Q: What does HSE06+BSE give for B1 baria (+2.4% biaxial strain in the (001) plane)?
A: The refractive index at λ = 589 nm from the Bethe–Salpeter equation is 2.165.
As measured, unstrained BaO (Fm-3m) has a refractive index of 1.98 (at 589 nm, made by fusion).

Q: What does GFN1-xTB (tight binding) give for GaAl₂As₃ (I-4m2) (-2.4% biaxial strain in the (110) plane)?
A: The E_strained − E_unstrained is 7.099 meV/atom and the average in-plane stress (tensile positive) is -2.194 GPa.